First-principles data

ωB97M-V//ωB97X-D3(BJ) gives the gas-phase dissociative ionization e⁻ + MoF3Cl3 → MoF3Cl2 + Cl⁺ + 2 e⁻ (remark: not checked against measurements) a 0 K thermochemical threshold energy of 14.31 eV.